First-principles data

Task: estimate the RPBE + harmonic transition-state theory on rescaled rev-vdW-DF2 geometries and vibrations result for inward diffusion of F at the Si-terminated IrSi(011) surface (axes b < a < c, 1.3 F atoms/nm², from its most stable site up to 2.15 Å deep to that 2.15 to 4.3 Å deep) (remark: not checked against measurements; a host atom moved far off its site; a whole plane shifted sideways, so it may depend on the slab's size).
Answer: base-10 logarithm of the rate constant in s⁻¹ at 200 °C 2.6, base-10 logarithm of the rate constant in s⁻¹ at 300 °C 4.3 and base-10 logarithm of the rate constant in s⁻¹ at 400 °C 5.5

Q: What does transition-state theory on r2SCAN+rVV10 give for the reaction Na-O + H2 → Na-H + H-O of one molecule with one Na-O bond in amorphous Na2Si2O5 (at one 2.41 Å bond picked for a low transition state, with the attacked Na bonded to 4 O, and the leaving O to 1 Si and 4 Na at angles of 76°, 89°, 112° and 137° to the bond) (remark: not checked against measurements; a learned potential made the glass; other bonds change too; the search is unsure in glasses with a metal; includes the molecule's move from another atom, where it may react more easily; no tunnelling or back reaction)?
A: The common logarithm of the rate constant in s⁻¹ at T = 400 °C, given a molecule neighboring the bond is 2.7 and the common logarithm of the rate constant in s⁻¹ at T = 900 °C, given a molecule neighboring the bond is 6.9.